Simulation summary

compound  space group  system  method  result
AgNaF2  #194  K_Na center, 1-in-8 replacement  HSE06  calculated widest gap near the Fermi level 3.250 eV; calculated gap between filled and empty levels 3.250 eV
CoLiNa2H6  #164  Co_Li[0] center, supercell of 60 atoms  LDA+U+SOC  net spin moment of the cell 1.997 μB; largest spin moment on one atom 1.775 μB; largest orbital moment on one atom, in size 0.121 μB